First-principles data

Crystal & Symmetry & Case & Theory & Average outward displacement of the defect's nearest neighbors [Å] & Maximum change in position of a host atom [Å] \\
\hline
Al$_6$NP$_4$As & Pm & neutral P vacancy defect ($\mathrm{Vac_{P}}$) (site 1 of 4), supercell of 24 atoms & r2SCAN & -0.110 & 0.526 \\